Computed values

## Sn1 Zr3 (space group Cmcm)
r2SCAN results
net spin moment: 0.00 μ_B/atom

## Be2 F5 Rb1 (space group P31m)
PBEsol results
net spin moment: 0.00 μ_B/atom

## La1 Lu1 Ru2 Sc4 (space group Cm)
r2SCAN results
remark: the magnetic order is undecided
net spin moment: 0.04 μ_B/atom

## Cl1 La3 O8 Si2 (space group C2/c)
r2SCAN results
net spin moment: 0.00 μ_B/atom

## Rb2KPtGe4 (space group Pmmn)
r²SCAN+rVV10 results
net spin moment: 0.00 μ_B/atom

## Al1 Cl6 Cs3 (space group Fm-3m)
r2SCAN results
net spin moment: 0.00 μ_B/atom

## LiBePdBr5 (space group Cm)
r²SCAN+rVV10 results
net spin moment: 0.00 μ_B/atom

## As2 La1 Li1 (space group P4/nmm)
r2SCAN results
net spin moment: 0.00 μ_B/atom

## Li2PtAg2 (space group R-3m)
r2SCAN results
net spin moment: 0.00 μ_B/atom

## Al4 As3 Cu1 Se2 (space group I-4m2)
r2SCAN results
net spin moment: 0.00 μ_B/atom

## Al3 Cu1 Li2 (space group P6<sub>3</sub>/mmc)
r2SCAN results
net spin moment: 0.00 μ_B/atom

## Cd2OF2 (space group Cc)
rev-vdW-DF2 results
net spin moment: 0.00 μ_B/atom

## TiCuBe2 (space group P4/mmm)
r²SCAN+rVV10 results
remark: the magnetic order is undecided
net spin moment: 0.00 μ_B/atom

## C1 Ru6 Sc2 (space group Fm-3m)
r²SCAN+rVV10 results
net spin moment: 0.00 μ_B/atom

## P2 Se1 Zn4 (space group R-3m)
r²SCANh results
net spin moment: 0.00 μ_B/atom

## Au2 Li3 Tl1 (space group P4/mmm)
r2SCAN results
net spin moment: 0.00 μ_B/atom

## Ti2Ir2AlB2 (space group Cmmm)
PBE results
net spin moment: 0.00 μ_B/atom

## rock-salt CaTe
r²SCAN+rVV10 results
net spin moment: 0.00 μ_B/atom

## BaZn4 (space group I4/mmm)
r2SCAN results
net spin moment: 0.00 μ_B/atom

## CsPt2S3 (space group R-3m)
r²SCAN+rVV10 results
net spin moment: 0.00 μ_B/atom

## Na2 O5 Pb1 Sr2 (space group P-1)
r2SCAN results
net spin moment: 0.00 μ_B/atom

## Cl2 K1 Tl1 (space group P4/mmm)
optB86b-vdW results
net spin moment: 0.00 μ_B/atom

## ScTi2Pt (space group P42/mmc)
r2SCAN results
remark: the magnetic order is undecided
net spin moment: 0.31 μ_B/atom

## Mg1 O2 Zn1 (space group Pna2<sub>1</sub>)
r2SCAN results
net spin moment: 0.00 μ_B/atom

## LiLaSn2 (space group Cmcm)
r2SCAN results
net spin moment: 0.00 μ_B/atom

## KLiSeO3 (space group Cc)
LDA results
net spin moment: 0.00 μ_B/atom

## Ag2 I4 Zn1 (space group Pmn2<sub>1</sub>)
r2SCAN results
net spin moment: 0.00 μ_B/atom

## Cl1 Li4 (space group I4<sub>1</sub>/amd)
r2SCAN results
net spin moment: 0.00 μ_B/atom

## O6 Pb1 Sr1 Ti2 (space group Imm2)
r2SCAN results
net spin moment: 0.00 μ_B/atom

## Cs2 Pt1 (space group P4/nmm)
r²SCAN+rVV10 results
net spin moment: 0.00 μ_B/atom

## marcasite FeTe2 (space group Pnnm)
r²SCAN+rVV10 results
net spin moment: 0.00 μ_B/atom

## Y4CdCl12 (space group C2/m)
r²SCAN+rVV10 results
net spin moment: 0.00 μ_B/atom